Computed values

HSE06 run on LaAuO3 (space group Pbcm) finished: computed least direct gap = 3.51 eV
HSE06 run on V3MoO6 (space group #155) finished: computed least direct gap = 1.62 eV
r2SCAN+U run on Ca2Co3O8 (space group #2) finished: computed least direct gap = 1.62 eV
HSE06 run on CaBeO2 (space group #152) finished: computed least direct gap = 7.08 eV
HSE06 run on NiAsO3 (space group #162) finished: computed least direct gap = 3.86 eV
HSE06 run on LiAgAl2Se4 (space group #82) finished: computed least direct gap = 3.19 eV
HSE06 run on AgInSnSe4 (space group I-4) finished: computed least direct gap = 1.56 eV
HSE06 run on Zn2SnS4 (space group #121) finished: computed least direct gap = 2.89 eV, computed band gap with spin-orbit coupling = 2.88 eV, density = 3.90 g/cm³, energy above competing phases = 36 meV/atom
HSE06 run on BaAl2Te4 (space group #125) finished: computed least direct gap = 2.26 eV
HSE06 run on K6Mn3Br14 (space group P3) finished: computed least direct gap = 0.86 eV, computed band gap with spin-orbit coupling = 0.82 eV
HSE06 run on Bi2GeO5 (space group #36) finished: computed least direct gap = 3.87 eV, computed band gap with spin-orbit coupling = 3.59 eV, density = 7.96 g/cm³, energy above competing phases = 20 meV/atom; vs lab value: Bi2GeO5 (orthorhombic, Cmc21): optical gap 3.35 eV (powder, nanostructure, from absorption edge near 370 nm, nanosheet microflowers, UV-vis diffuse reflectance)
HSE06 run on jeppeite (potassium hexatitanate) finished: computed least direct gap = 4.59 eV; vs lab value: band gap 3.5 eV (powder)
HSE06 run on Ba2Ta2O7 (space group Cmcm) finished: computed least direct gap = 4.35 eV
HSEsol run on AgZn2GaS4 (space group #121) finished: computed least direct gap = 2.66 eV, computed band gap with spin-orbit coupling = 2.66 eV, density = 4.51 g/cm³, energy above competing phases = 7 meV/atom
HSE06 run on LuAP perovskite finished: computed least direct gap = 7.74 eV, computed band gap with spin-orbit coupling = 7.70 eV, density = 8.36 g/cm³, energy above competing phases = 15 meV/atom; vs lab value: density 8.4 g/cm³ (298 K, Ce-activated)
HSEsol run on Na4SnO3 (space group Cc) finished: computed least direct gap = 2.73 eV, computed band gap with spin-orbit coupling = 2.59 eV, density = 3.30 g/cm³, energy above competing phases = -29 meV/atom
HSE06 run on Zn3BeO4 (space group #121) finished: computed least direct gap = 3.37 eV, density = 5.38 g/cm³, energy above competing phases = 50 meV/atom
HSE06 run on AgPtO2 (space group #10) finished: computed least direct gap = 2.18 eV, density = 10.29 g/cm³
HSE06 run on BaGe2O5 (space group Cmce) finished: computed least direct gap = 3.91 eV
HSE06 run on KErTe2 (space group #166) (remark: 4f levels left out) finished: computed least direct gap = 3.08 eV
HSE06 run on BaYInO4 (space group #29) finished: computed least direct gap = 3.98 eV, computed band gap with spin-orbit coupling = 3.94 eV, density = 6.17 g/cm³, energy above competing phases = 96 meV/atom
HSE06 run on MgCd4S5 (space group #82) finished: computed least direct gap = 2.54 eV, density = 4.23 g/cm³, energy above competing phases = 7 meV/atom
HSE06 run on AgMg2InTe4 (space group #121) finished: computed least direct gap = 2.01 eV
HSE06 run on KCa2LaF8 (space group #123) finished: computed least direct gap = 8.90 eV, computed band gap with spin-orbit coupling = 8.90 eV
HSE06 run on CdAlSbTe (space group #29) finished: computed least direct gap = 1.84 eV, computed band gap with spin-orbit coupling = 1.61 eV, density = 5.04 g/cm³, energy above competing phases = 15 meV/atom
HSE06 run on CaPbTi2O6 (space group #123) finished: computed least direct gap = 2.72 eV, density = 6.22 g/cm³, energy above competing phases = 56 meV/atom
r2SCANh run on InAl2As3 (space group Cc) finished: computed least direct gap = 2.22 eV, computed band gap with spin-orbit coupling = 2.12 eV, density = 4.47 g/cm³, energy above competing phases = 5 meV/atom
r2SCAN run on CaAuO2 (space group C2/m) finished: computed least direct gap = 1.75 eV
r2SCAN+U run on PrCrTeO6 (space group #163) (remark: 4f levels left out) finished: computed least direct gap = 3.26 eV, computed band gap with spin-orbit coupling = 3.16 eV
HSE06 run on Ho6WO12 (space group R-3) (remark: 4f levels left out) finished: computed least direct gap = 4.51 eV, computed band gap with spin-orbit coupling = 4.33 eV
r2SCAN run on BaGe6N8 (space group Imm2), no spin finished: computed least direct gap = 3.75 eV
r2SCAN run on Ca4Bi2O9 (space group #165) finished: computed least direct gap = 2.17 eV